Simulation summary

## Al₂TiS₄ (space group Fd3̄m, no. 227)
r²SCAN+rVV10 results
E_f: -1.22 eV atom⁻¹

## BaAgSb (space group P6̄m2, no. 187)
r²SCAN+rVV10 results
E_f: -0.89 eV atom⁻¹

## PtOF₂ (space group P2₁2₁2, no. 18)
r²SCAN+rVV10 results
E_f: -1.10 eV atom⁻¹

## Fe₃CrO₆ (space group Cm, no. 8)
r²SCAN+U results
E_f: -1.82 eV atom⁻¹

## Bi4O5S (space group Ccc2)
r²SCAN+rVV10 results
E_f: -1.21 eV atom⁻¹

## LaTa₇O₁₉ (lanthanum heptatantalate) (space group P6̄c2, no. 188)
r2SCAN meta-GGA results
E_f: -3.21 eV atom⁻¹

## PtSe (space group P4₂/mmc, no. 131)
r2SCAN meta-GGA results
E_f: -0.35 eV atom⁻¹

## SmPtGeBr7 (space group P-1)
r²SCAN+rVV10 results
E_f: -1.15 eV atom⁻¹